## gas-phase dissociation Ru(allyl)I(CO) → Ru(allyl)I + CO
CCSD(T)//ωB97X-D3(BJ) results
remark: not checked against measurements; some of this molecule's thresholds have a large triples correction
bond dissociation energy at 0 K: 2.13 eV

## H2* → 2 H* on Al/Rh-terminated RhAl(110) with 13.8 H atoms per nm² preadsorbed, surface cell area 1.01 nm²
optB88-vdW//rev-vdW-DF2 results
remark: the same calculation in rev-vdW-DF2 missed its lab check on clean surfaces' barriers; getting through the layer probably has a higher barrier; it binds differently on the clean surface
energy of the transition state less that on the clean surface, both relative to the gas: 0.63 eV

## HfO2/SiO2 on Si(001), O vacancy (charge 0; 2.7 Å into the amorphous HfO2 from the SiO2/HfO2 interface nearest the channel's upper face; nearest its centre are Hf at 2.0 Å, Hf at 2.1 Å and Hf at 2.2 Å) in a stack
PBEsol on HSE06 geometries results
remark: atoms' shifts narrowly missed their lab check; one small model of the interface
initial-state O 1s binding-energy shift caused by the defect (one atom 2.7 Å from the defect's centre, the higher in value of 2 sorts there): 0.10 eV
initial-state O 1s binding-energy shift caused by the defect (mean over 2 atoms 2.9 Å from the defect's centre): 0.02 eV
initial-state O 1s binding-energy shift caused by the defect (one atom 3.1 Å from the defect's centre): 0.09 eV
initial-state O 1s binding-energy shift caused by the defect (one atom 3.2 Å from the defect's centre): 0.03 eV
initial-state Si 2p binding-energy shift caused by the defect (one atom 3.4 Å from the defect's centre): 0.11 eV
initial-state O 1s binding-energy shift caused by the defect (mean over 2 atoms 3.4 Å from the defect's centre): -0.03 eV

## bare Ta(110), surface Ta atom (bonded to 10 Ta, and to N of the adsorbate; 0.3 Å above the adsorbate-free surface's top heavy atom; one of 4 alike) beside the adsorbed product of the step Ti(NMe2)4 → Ti(NMe2)3* + NMe2*, coverage 0.81 per nm²
r2SCAN on r2SCAN+rVV10 geometries results
remark: the product may have lower forms
Bader charge of Ta (ground state): 0.29 e
Bader charge of Ta (with the core hole, counting its charge): -0.45 e
range of the initial-state Ta 4f7/2 shifts over the like atoms (highest less lowest): 0.19 eV

## W(110) with an adatom, reaction W(CO)* → W(CO)(g) at the added W atom (originally bonded to 4 W), 1.77 nm² surface cell
rev-vdW-DF2//r2SCAN+rVV10 results
remark: not checked against measurements; a state may be metastable
desorption energy of the etch product: 8.27 eV

## reaction Ir(EtCp)* → Ir(cyclo[C(CH2CH2)CHCHCHCH])* + H* on Ir(100)
harmonic transition-state theory on RPBE//rev-vdW-DF2 results
log10 of the forward rate constant in s⁻¹ (200 °C): 3.2
log10 of the forward rate constant in s⁻¹ (300 °C): 4.7
log10 of the forward rate constant in s⁻¹ (400 °C): 5.8

## Al(CH3)3Cl(a) → Al(CH3)2Cl(a) + CH3(a) on the molybdenum (321) surface
rev-vdW-DF2 results
remark: this method puts whole depositions too far uphill
reaction energy (each species adsorbed separately): -1.40 eV

## hydroxylated wurtzite ZnO(0001), with 5.6 bridging OH per nm², surface O atom (bonded to H and 2 Zn; accepting an H bond from O; 0.2 Å above the adsorbate-free surface's top heavy atom) beside the adsorbed product of the step O-H* + In(NMe2)3 → O-In(NMe2)2* + HNMe2, coverage 0.92 per nm²
r2SCAN on r2SCAN+rVV10 geometries results
remark: the slab has an unscreened polarization field; the product may have lower forms
Bader charge of O (ground state): -1.28 e

## pristine ZrN(100), ordered monolayer of the carboxylic acid C9H18O2 (R-COOH → RCOO* + ½ H2, R = octyl), grafting density 4.77 molecules/nm², 1 per simulation cell
rev-vdW-DF2 results
remark: this kind of calculation missed its lab check; such tilts were far too large
tilt of the tails from the surface normal: 30 degrees

## amorphous InZnO_x (In/Zn = 1/1), O atom (bonded to 4 Zn; 3.40 Å from the defect) at an O vacancy with one H 2.3 Å away (charge -1; as H on metal; the missing O was bonded to 1 In and 3 Zn; the metals nearest to the vacant site are In at 1.9 Å, Zn at 2.0 Å, Zn at 2.2 Å, Zn at 2.2 Å and In at 3.0 Å)
HSE06 on r2SCAN geometries results
remark: such values missed their lab check; a learned potential made the glass; it may ionize in a larger cell; metals trap two of the electrons, and in HSE06 such forms are almost never as stable as charge +1
quadrupole coupling C_Q of ¹⁷O: 3.05 MHz

## Sn/Pt(100), single adatom at a close-packed step
transition-state theory on r2SCAN+rVV10 results
remark: this method missed its lab check on barriers; the program warned about an electronic state
rate per path of hopping along the step's foot (25 °C): 15000 s⁻¹
rate per path of hopping along the step's foot (100 °C): 680000 s⁻¹
rate per path of hopping along the step's foot (250 °C): 5.4e+07 s⁻¹
rate per path of hopping along the step's foot (400 °C): 6.1e+08 s⁻¹

## CHOH adsorbed on Ru(10-15) precovered with 0.6 cymene per nm², 1.69 nm² cell, cymene: p-cymene
r2SCAN+rVV10//rev-vdW-DF2 results
remark: the same calculation in rev-vdW-DF2 missed its lab check on clean surfaces; the search may have missed a lower arrangement of the layer
formation energy (against CH4(g), H2O(g) and H2(g)): 0.90 eV